First-principles data

Crystal & Space group & System & Theory & Remark & Classical activation energy for hole capture at charge +1, from the CC diagram [eV] \\
\hline
InGaZnO4 & P2/m & Mn on Ga's site, with its cations ordered, net spin 2 μB at charge +2 and 3 μB at charge +1 & DD-r2SCAN & such barriers missed their lab check, and real ones can be far lower & 0.10 \\